Simulation summary

1. hexagonal VWO<sub>4</sub> (No. 187), point defect As<sub>O</sub> (next to 3 W), 1 in 16: DFT (PBE) density of states N(E) averaged over approximately E<sub>F</sub> ± 0.4 eV 0.352 states/eV per atom, spin polarization ratio near the Fermi energy -23.07 %, net μ<sub>spin</sub> per cell 2.087 μ_B, highest spin magnetic moment among all atomic sites 0.653 μ_B
2. cubic SnAgLi<sub>2</sub> (No. 225): r2SCAN meta-GGA (remark: doubtful) density of states N(E) averaged over approximately E<sub>F</sub> ± 0.4 eV 0.263 states/eV per atom
3. hexagonal V<sub>3</sub>NbTa<sub>2</sub>N<sub>6</sub> (No. 174): DFT-LDA density of states N(E) averaged over approximately E<sub>F</sub> ± 0.4 eV 0.243 states/eV per atom
4. orthorhombic MoW<sub>2</sub>NbS<sub>8</sub> (No. 25), neutral point defect Mo<sub>W</sub> (site 2 of 2), 24-atom cell: r2SCAN+rVV10 density of states N(E) averaged over approximately E<sub>F</sub> ± 0.4 eV 0.227 states/eV per atom
5. orthorhombic ReThB<sub>4</sub> (No. 65), point defect W<sub>Re</sub>, 1 in 4: DFT-LDA density of states N(E) averaged over approximately E<sub>F</sub> ± 0.4 eV 0.313 states/eV per atom
6. monoclinic PtPdGe (No. 6): DFT (PBE) density of states N(E) averaged over approximately E<sub>F</sub> ± 0.4 eV 0.219 states/eV per atom
7. GaAlNP (Pmm2), neutral Ga-on-P antisite, 32-atom cell: DFT-LDA density of states N(E) averaged over approximately E<sub>F</sub> ± 0.4 eV 0.151 states/eV per atom
8. tetragonal Ir<sub>2</sub>BaP<sub>2</sub> (No. 139), point defect S<sub>P</sub>, 1 in 10: AM05 density of states N(E) averaged over approximately E<sub>F</sub> ± 0.4 eV 0.461 states/eV per atom
9. monoclinic ordered Hf<sub>0.5</sub>Zr<sub>0.25</sub>Ti<sub>0.25</sub>N (No. 10): SCAN density of states N(E) averaged over approximately E<sub>F</sub> ± 0.4 eV 0.364 states/eV per atom
10. trigonal NiCo<sub>2</sub>Si<sub>6</sub> (No. 164), neutral point defect Si<sub>Co</sub>, 36-atom cell: DFT (PBEsol) density of states N(E) averaged over approximately E<sub>F</sub> ± 0.4 eV 0.226 states/eV per atom
11. Nb3VC2N2 (P-6m2), Bi substituting for Nb (next to 3 C and 2 N), 16.7% Bi: DFT (PBEsol) density of states N(E) averaged over approximately E<sub>F</sub> ± 0.4 eV 0.500 states/eV per atom
12. hexagonal SnMgN<sub>2</sub> (No. 187), point defect C<sub>N</sub> (next to 3 Mg and 2 Sn), 1 in 16: revPBE (remark: doubtful) density of states N(E) averaged over approximately E<sub>F</sub> ± 0.4 eV 0.178 states/eV per atom
13. orthorhombic Cu<sub>3</sub>Co (No. 63), point defect Au<sub>Cu</sub> (next to 2 Co and 10 Cu), 16.7% Au: r2SCAN meta-GGA density of states N(E) averaged over approximately E<sub>F</sub> ± 0.4 eV 0.557 states/eV per atom, spin polarization ratio near the Fermi energy -53.63 %, net μ<sub>spin</sub> per cell 3.804 μ_B, highest spin magnetic moment among all atomic sites 1.953 μ_B
14. monoclinic ordered Hf<sub>0.25</sub>Ti<sub>0.75</sub>Si (No. 6): PBE+rVV10L density of states N(E) averaged over approximately E<sub>F</sub> ± 0.4 eV 0.395 states/eV per atom
15. trigonal SnAgSc (No. 157), point defect In<sub>Sn</sub> (next to 6 Ag and 3 Sc), 1 in 9: r2SCAN+SOC density of states N(E) averaged over approximately E<sub>F</sub> ± 0.4 eV 0.292 states/eV per atom
16. rutile VO<sub>2</sub>, neutral point defect B<sub>i</sub>, 24-atom cell: DFT (PBEsol) density of states N(E) averaged over approximately E<sub>F</sub> ± 0.4 eV 0.437 states/eV per atom, spin polarization ratio near the Fermi energy 63.26 %, net μ<sub>spin</sub> per cell 10.97 μ_B, highest spin magnetic moment among all atomic sites 1.062 μ_B
17. hexagonal Co<sub>12</sub>MgLiP<sub>8</sub> (No. 187): DFT-LDA density of states N(E) averaged over approximately E<sub>F</sub> ± 0.4 eV 0.586 states/eV per atom
18. hexagonal MnZr<sub>6</sub>Te<sub>2</sub> (No. 189): DFT (PBEsol) density of states N(E) averaged over approximately E<sub>F</sub> ± 0.4 eV 0.865 states/eV per atom, spin polarization ratio near the Fermi energy -8.08 %, highest spin magnetic moment among all atomic sites 1.356 μ_B
19. trigonal TaSiC<sub>2</sub> (No. 156), point defect Sc<sub>Ta</sub> (site 1 of 4), 1 in 12: DFT (PBE) (remark: doubtful: the average over energy may be far from the value at the Fermi level itself, and can even change the other way) density of states N(E) averaged over approximately E<sub>F</sub> ± 0.4 eV 0.227 states/eV per atom
20. rhombohedral Sn<sub>2</sub>Au<sub>7</sub>Rb<sub>4</sub> (No. 166): DFT (PBE) density of states N(E) averaged over approximately E<sub>F</sub> ± 0.4 eV 0.265 states/eV per atom
21. ZnGeFe4O8 (F-43m): PW91 density of states N(E) averaged over approximately E<sub>F</sub> ± 0.4 eV 0.398 states/eV per atom, spin polarization ratio near the Fermi energy -86.04 %, highest spin magnetic moment among all atomic sites 3.839 μ_B
22. CdSnP2 (R3m), In substituting for Cd, 1 in 7: DFT (PBEsol) (remark: doubtful: the average over energy may be far from the value at the Fermi level itself, and can even change the other way) density of states N(E) averaged over approximately E<sub>F</sub> ± 0.4 eV 0.162 states/eV per atom
23. tetragonal Os<sub>2</sub>CsO<sub>6</sub> (No. 141), point defect Cl<sub>O</sub>, 1 in 24: r2SCAN+D3(BJ) density of states N(E) averaged over approximately E<sub>F</sub> ± 0.4 eV 0.509 states/eV per atom
24. hcp Cu (No. 194), neutral point defect Cu<sub>i</sub>, 36-atom cell: DFT (PBEsol) density of states N(E) averaged over approximately E<sub>F</sub> ± 0.4 eV 0.325 states/eV per atom
25. tetragonal Ga<sub>4</sub>Ti<sub>2</sub>Zr (No. 139), point defect Hf<sub>Zr</sub>, 1 in 4: r2SCAN meta-GGA density of states N(E) averaged over approximately E<sub>F</sub> ± 0.4 eV 0.607 states/eV per atom
26. WMoC (P3m1), neutral W interstitial, 27-atom cell: DFT (PBE) density of states N(E) averaged over approximately E<sub>F</sub> ± 0.4 eV 0.487 states/eV per atom
27. Be2YTaSi2 (P-3m1), neutral Be interstitial, 24-atom cell: DFT (PBEsol) density of states N(E) averaged over approximately E<sub>F</sub> ± 0.4 eV 0.261 states/eV per atom
28. trigonal In<sub>9</sub>MgLa<sub>2</sub> (No. 164): DFT (PBE) density of states N(E) averaged over approximately E<sub>F</sub> ± 0.4 eV 0.510 states/eV per atom, Voigt–Reuss–Hill shear modulus 23.66 GPa, VRH-averaged elastic modulus E 60.45 GPa, highest phonon frequency at q = 0 for the cell used in the calculation 142.7 cm-1, ΔE<sub>mix</sub> vs. Pm-3m LaIn<sub>3</sub> and Pm-3m MgIn<sub>3</sub> 26.84 meV atom⁻¹, Poisson's ratio from the Hill-averaged bulk and shear moduli 0.277
29. CsCl-type LiHg (Pm-3m), Pb substituting for Hg, 1 in 16: DFT (PBEsol) density of states N(E) averaged over approximately E<sub>F</sub> ± 0.4 eV 0.304 states/eV per atom
30. trigonal WHfN<sub>2</sub> (No. 143), neutral point defect W<sub>Hf</sub> (6-fold site), 36-atom cell: DFT (PBE) density of states N(E) averaged over approximately E<sub>F</sub> ± 0.4 eV 0.274 states/eV per atom
31. orthorhombic PdPtSi<sub>2</sub> (No. 31), point defect Ga<sub>Si</sub> (site 2 of 2), 25% Ga: DFT (PBE) density of states N(E) averaged over approximately E<sub>F</sub> ± 0.4 eV 0.232 states/eV per atom
32. W<sub>3</sub>NbTe<sub>6</sub>S<sub>2</sub>, nanosheet: r2SCAN+rVV10 density of states N(E) averaged over approximately E<sub>F</sub> ± 0.4 eV 0.400 states/eV per atom